First-principles data

At the r2SCAN level, Ta<sub>2</sub>NbGaN (No. 36) shows a mass per unit volume of 12.47 g/cm^3, an average nearest-neighbour interatomic distance of 2.263 Å, a lattice constant a of 3.287 Å, a b lattice parameter of 10.57 Å, a lattice constant c of 8.258 Å and a mean nearest-neighbour (NN) distance of tantalum for a coordination number of 2 of 2.161 Å. At the HISS level, a film with its surfaces parallel to the (001) planes of HfTi<sub>2</sub>VO<sub>8</sub> (thickness ≈ 10 Å, indices referred to the ordered cell) shows a net spin moment of 0.08 Bohr magnetons per atom. According to r²SCAN-L, a neutral Ag vacancy (V<sub>Ag</sub>) (site 5 of 7) in ordered Ag<sub>7</sub>Sn<sub>0.5</sub>Ge<sub>0.5</sub> (No. 38) (32-atom supercell) has an electronic density of states near the Fermi level (within about 0.4 eV) of 0.302 states/eV per atom. At the PBEsol level, the (11-20) facet of YScAl<sub>2</sub>N<sub>4</sub> (No. 160) (6.2 Å thick layer) shows an ionization potential of 3.81 eV. At the HSE06 level, the (110) surface of VN (I41md) (6.6 Å film) shows an ionization potential of 3.44 eV. According to r²SCAN+SOC, the (010) facet of Sr<sub>2</sub>CaAu (No. 62) (5.2 Å thick layer) (remark: doubtful: it includes the strain energy of another functional's geometry) has a specific surface energy of 0.46 J m⁻². According to TASK, Na-site Pb (Pb<sub>Na</sub>) in Na<sub>2</sub>HgSe<sub>2</sub> (No. 139) (site fraction 1/10) has a calculated largest gap near E<sub>F</sub> of 1.151 eV and a calculated ε(lowest unoccupied) − ε(highest occupied) of 0.792 eV. According to r²SCAN+D3(BJ)-ATM, a two-dimensional (2D) nanosheet of ZrSnS<sub>3</sub>Se (No. 31) (1L) (remark: doubtful) has an ionization potential of 6.65 eV. At the HSE06 level, the (100) facet of ordered In<sub>0.6</sub>Al<sub>0.4</sub>Sb (No. 44) (4.5 Å thick layer) shows a specific surface energy of 0.41 J m⁻². According to SG4, NbRh<sub>2</sub>Zn (No. 139) has an electronic density of states near the Fermi level (within about 0.4 eV) of 0.390 states/eV per atom. At the vdW-DF-C09 level, a neutral O vacancy (V<sub>O</sub>) (next to 2 Ti and 1 Zr) in ordered Zr<sub>0.5</sub>Ti<sub>0.5</sub>O<sub>2</sub> (No. 109) (36-atom supercell) shows a total magnetization of the cell of 2 μB and a maximum spin magnetic moment on a single atom of 0.364 μB. According to r2SCAN, the (110) surface of Y4Au5In (P4/mmm) (7.5 Å film) has a calculated band-gap energy of 0.00 eV. According to HSE06, the (101) facet of CsAlTe<sub>2</sub> (No. 140) (13.9 Å thick layer) has an average nearest-neighbour interatomic distance of 2.870 Å, a distance between the top and bottom atomic planes of the slab of 13.02 Å and a shortest interatomic distance d<sub>min</sub> of 2.456 Å. At the vdW-DF2 level, the (001) facet of ε-Cu<sub>3</sub>Sn (No. 59) (9.6 Å thick layer) shows an electronic density of states near the Fermi level (within about 0.2 eV) of 0.381 states/eV per atom. At the PBEsol+D3(BJ) level, Cs3Cl2Br (P-3m1) (remark: doubtful: it includes the strain energy of another functional's geometry) shows a formation energy of -2.10 eV/atom. At the HSE06 level, the (100) facet of BaGa<sub>3</sub>Al (No. 107) (13.6 Å thick layer) shows a workfunction of 3.49 eV. According to r2SCAN, LaAgGa<sub>2</sub>Al (No. 119) has an electronic density of states near the Fermi level (within about 0.2 eV) of 0.245 states/eV per atom. According to BEEF-vdW, ordered Cd<sub>0.5</sub>Hg<sub>0.5</sub>S<sub>0.5</sub>Se<sub>0.5</sub> (No. 31) (remark: doubtful: it includes the strain energy of another functional's geometry) has a formation energy of -0.32 eV/atom. At the r²SCAN+SOC level, Sr<sub>2</sub>Pd<sub>3</sub>InSn<sub>4</sub> (No. 115) shows an electronic density of states near the Fermi level (within about 0.4 eV) of 0.414 states/eV per atom. At the LDA level, Ca2Ru3O8 (P1) (remark: doubtful: the moment doesn't fit the electron count, so bands are partly filled on this k-mesh) shows a calculated ε(lowest unoccupied) − ε(highest occupied) of 0.000 eV. At the r²SCAN+rVV10 level, a neutral Se interstitial in Cr4GeSe8 (F-43m) (26-atom cell, from the pure elements) (remark: doubtful: it includes the strain energy of another functional's geometry) shows a ΔE<sub>f</sub> of 1.76 eV. According to AM05, Mg<sub>2</sub>Nb<sub>2</sub>O<sub>7</sub> (No. 2) has a calculated largest gap near E<sub>F</sub> of 3.480 eV and a calculated ε(lowest unoccupied) − ε(highest occupied) of 3.480 eV. According to PET-OMat-S+D3(BJ) (machine-learned potential), Te-site As (As<sub>Te</sub>) (next to 2 Sb and 1 Sc) in ScSbSe<sub>2</sub>Te (No. 1) (site fraction 1/6) has a ΔE<sub>sub</sub> of 0.77 eV. At the r2SCAN level, Sc<sub>2</sub>GeO<sub>2</sub> (No. 139) shows a cell volume per atom of 15.9 Å³ per atom. According to r2SCAN, the (010) facet of La<sub>2</sub>YScO<sub>6</sub> (No. 14) (11.8 Å thick layer) has a specific surface energy of 1.15 J m⁻². At the LDA level, Rh-site Ir (Ir<sub>Rh</sub>) in RuRhAl<sub>2</sub> (No. 225) (site fraction 1/8) (remark: doubtful: it includes the strain energy of another functional's geometry) shows a ΔE<sub>sub</sub> of 0.15 eV. At the PET-OMat-S (machine-learned potential) level, Co<sub>3</sub>Cu<sub>2</sub>Al<sub>8</sub> (No. 65) (remark: without LO-TO splitting) shows a highest Γ-point phonon frequency of 363 cm^-1. According to PET-MAD-S 1.6 (machine-learned potential), a neutral Y vacancy (V<sub>Y</sub>) in YB (No. 63) (36-atom supercell, B-rich conditions) has a ΔE<sub>f</sub> of 1.62 eV. At the HSE06 level, O-site N (N<sub>O</sub>) (site 1 of 3) in B-divanadium pentoxide (No. 15) (10% N substitution) shows a lattice constant a of 11.87 Å, a b lattice parameter of 4.677 Å, a lattice constant c of 5.388 Å, a mean dopant–neighbour distance over the 2 closest atoms of 1.848 Å and a ΔV/V (per-atom volumes) of 1.447 %. At the r2SCAN level, the (100) facet of CaPd<sub>2</sub>Zn<sub>2</sub> (No. 139) (4.1 Å thick layer) shows an electronic density of states near the Fermi level (within about 0.2 eV) of 0.380 states/eV per atom. At the HSE12s level, Ga<sub>4</sub>AsBi<sub>3</sub> (No. 215) shows an electronic density of states near the Fermi level (within about 0.4 eV) of 0.036 states/eV per atom. At the HSEsol level, Au-site Ag (Ag<sub>Au</sub>) in Sr<sub>2</sub>AuGa<sub>4</sub>Ge<sub>3</sub> (No. 115) (site fraction 1/4) shows an electronic density of states near the Fermi level (within about 0.4 eV) of 0.273 states/eV per atom.